DFT results

Q: What does rev-vdW-DF2 give for Mo–I bond cleavage in adsorbed MoI, leaving Mo* and I*, on tetragonal MoSi2(112) with Si termination?
A: The length of the breaking Mo-I bond in the transition state is 3.88 Å, the magnitude of the imaginary frequency at the transition state in the rigid-slab approximation is 19 cm^-1, the Bader charge on the adsorbate in the transition state (net) is -0.31 e and the ΔE_ZPE‡ for the forward reaction is -0.01 eV.

Q: What does rev-vdW-DF2 give for the reaction MoO2I2* + Al* → MoO2I* + AlI* on Mo(110)?
A: The length of the breaking Mo-I bond in the transition state is 4.50 Å, the d(I–Al) at the transition state for the incipient bond is 2.89 Å, the magnitude of the imaginary frequency at the transition state in the rigid-slab approximation is 18 cm^-1, the Bader charge on the adsorbate in the transition state (net) is -1.94 e and the ΔE_ZPE‡ for the forward reaction is -0.02 eV.

Task: estimate the rev-vdW-DF2 result for adsorbed MoI4 + adsorbed Si → adsorbed MoI3 + adsorbed SiI on Si-terminated Mo5Si3(110).
Answer: length of the breaking Mo-I bond in the transition state 3.89 Å, d(I–Si) at the transition state for the incipient bond 2.73 Å, magnitude of the imaginary frequency at the transition state in the rigid-slab approximation 58 cm^-1, Bader charge on the adsorbate in the transition state (net) -0.53 e and ΔE_ZPE‡ for the forward reaction -0.01 eV